Computed values

According to r2SCAN+U, C2/c FeSiO3 clinopyroxene has a magnetic moment per atom of 0.00 μ_B/atom.

According to r2SCAN, hexagonal La(OH)3 (P63/m) has a single-axis rms displacement u_rms (La, 298 K) of 0.087 Å, a single-axis rms displacement u_rms (O, 298 K) of 0.114 Å and a single-axis rms displacement u_rms (H, 298 K) of 0.214 Å.

At the r2SCAN level, Ca4PtO6 (R-3c) (at 600 K) shows a κL of 2.2 W/m·K, an isotopically pure lattice thermal conductivity of 2.2 W/m·K, a phonon thermal conductivity for a grain size of 100 nm of 2.0 W/m·K, a lattice component of thermal diffusivity of 0.71 mm²/s, a constant-volume heat capacity of 3.06 MJ/(m³ K) and a heat-capacity-weighted anharmonic linewidth (% of frequency) of 5.3.

According to r2SCAN, monoclinic Cu2SiS3 (Cc) has a mean force-constant self-term for Cu of 68 N/m, a mean force-constant self-term for Si of 263 N/m and a mean force-constant self-term for S of 179 N/m.

According to r2SCAN, Zr2Pt2AlBi (I-42d) has a 298 K rms displacement ⟨u_c²⟩^(1/2) of bismuth atoms of 0.069 Å and an rms displacement of Bi perpendicular to c at 298 K of 0.067 Å.

According to HSE06 with spin–orbit coupling, electrons in the conduction band of elpasolite Rb2NaAlF6 has a Seebeck coefficient (1e+18 cm⁻³ doping, 300 K) of -402 μV/K, a Seebeck coefficient (1e+19 cm⁻³ doping, 300 K) of -211 μV/K and a Seebeck coefficient (1e+20 cm⁻³ doping, 300 K) of -67 μV/K.

At the r2SCAN level, Na5Nd4Si4O16F (I-4) shows a single-axis rms displacement u_rms (Na, 298 K) of 0.142 Å, a single-axis rms displacement u_rms (Nd, 298 K) of 0.071 Å, a single-axis rms displacement u_rms (Si, 298 K) of 0.071 Å, a single-axis rms displacement u_rms (O, 298 K) of 0.100 Å and a single-axis rms displacement u_rms (F, 298 K) of 0.118 Å.

At the r2SCAN level, the Zr 3d core level of Zr2CS MAX phase (P63/mmc) (reference: zirconium, in space group 194) shows a core-level binding energy referenced to the Fermi level of 179.50 eV, a core-electron binding energy shift (ΔCEBE) of 0.70 eV, an initial-state core-level shift of 0.43 eV and a final-state contribution to the CLS of 0.27 eV.

According to r2SCAN, EuPtSi (P213) has an upper limit of the phonon spectrum of 406 cm⁻¹, an average phonon frequency of 167 cm⁻¹, a Debye temperature from the mean phonon frequency of 321 K, a largest frequency gap in the phonon band structure of 161 cm⁻¹, a zero-point vibrational energy (ZPVE) of 31.1 meV atom⁻¹ and a mass-specific isochoric heat capacity at 298 K of 0.184 J g⁻¹ K⁻¹.

At the r2SCAN+U level, Sr6Mn5O15 (R32) (at 300 K) shows a cutoff frequency for 50% of the phonon heat transport of 59 cm⁻¹ and a cutoff frequency for 90% of the phonon heat transport of 300 cm⁻¹.

According to r2SCAN with spin–orbit coupling, holes in Cu2HgSiTe2S2 (C2) (remark: The undoped crystal's own electrons and holes change the coefficient by 10 μV/K or more up to 10¹⁸ per cm³ at 600 K and up to 10¹⁹ at 900 K, and the second set's often at heavier doping and lower temperature too. Those values, of which some even have their sign reversed, hang on the gap, and on giving electrons and holes the same relaxation time. r2SCAN usually makes a gap too narrow. HSE06 gives these bands a gap of 0.96 eV) has a Seebeck coefficient (1e+18 cm⁻³ doping, 600 K) of 224 μV/K, a Seebeck coefficient (1e+19 cm⁻³ doping, 600 K) of 355 μV/K, a Seebeck coefficient (1e+20 cm⁻³ doping, 600 K) of 206 μV/K and a Seebeck coefficient (1e+21 cm⁻³ doping, 600 K) of 115 μV/K.

According to r2SCAN+U and HSE06, AgNiGaF6 (P-31c) has a highest polar longitudinal optical phonon frequency of 540 cm⁻¹.

According to r2SCAN with spin–orbit coupling, electrons in the conduction band of BeSnN2 (Pna21) has a Seebeck coefficient (1e+18 cm⁻³ doping, 300 K) of -306 μV/K, a Seebeck coefficient (1e+19 cm⁻³ doping, 300 K) of -131 μV/K and a Seebeck coefficient (1e+20 cm⁻³ doping, 300 K) of -36 μV/K.

According to r2SCAN with spin–orbit coupling, YbGa5 (I4/mmm) (remark: The undoped crystal's own electrons and holes change the coefficient by 10 μV/K or more up to 10²¹ per cm³ at 300 K, up to 10²¹ at 600 K and up to 10²¹ at 900 K, and the second set's often at heavier doping and lower temperature too. Those values, of which some even have their sign reversed, hang on the overlap, and on giving electrons and holes the same relaxation time. r2SCAN can close a real gap) has a Sa (undoped, 300 K) of -27 μV/K, a Sa (undoped, 600 K) of -32 μV/K, a Sa (undoped, 900 K) of -29 μV/K, a Seebeck coefficient Sc of the undoped material at room temperature of -22 μV/K, a Seebeck coefficient Sc of the undoped material at 600 K of -34 μV/K and a Seebeck coefficient Sc of the undoped material at 900 K of -37 μV/K.

According to r2SCAN, Mg3Pt2Au (P4/mmm) has a temperature coefficient of resistivity at room temperature of 0.35 % per K, a resistivity ρ at T = 77 K of 1.1 uOhm cm, a ρ_wire (8 nm, 300 K, best of three axes) of 16 uOhm cm, a current-weighted MFP at room temperature of 28 nm, a Drude momentum relaxation time at room temperature of 21 fs and a κe (Wiedemann–Franz, 300 K) of 140 W/m·K.

According to r2SCAN, I2O5 (P21/c) has a highest polar longitudinal optical phonon frequency of 852 cm⁻¹.